HSE run on LN-type ZnTiO3 finished: calculated band gap = 4.57 eV; vs expt.: ZnTiO3 (R-3): band gap 3.1 eV
HSE06 with spin-orbit coupling run on KCd2Sb2 (P4/nmm) finished: calculated band gap = 0.00 eV
HSE run on Cs3CuS2 (R-3c) finished: calculated band gap = 3.04 eV
HSE run on In2GaP3 (I-4m2) finished: calculated band gap = 1.65 eV